Computed values

SCAN gives AlMn3Cr2 in P4/mmm (remark: doubtful: it includes the strain energy of another functional's geometry) a formation energy of -0.04 eV per atom.